Calculated properties

According to r²SCAN+rVV10, wurtzite GaN alloyed with Lu at 33.3% of the cation sites ((0001) film, in-plane biaxial strain -2%, a single quasi-random Ga32Lu16N48 configuration) has a mean dimensionless internal parameter, u of 0.3784.